Simulation summary

| Formula | Symmetry | System | Functional | Energy of formation [eV per atom] |
|---|---|---|---|---|
| monoclinic Ga6 S1 Se1 Te4 | Cm | two-dimensional structure, 1 layer | r²SCAN+D3(BJ) | -0.44 |
| triclinic Na1 P1 Se3 | P-1 | - | DFT-r2SCAN | -0.53 |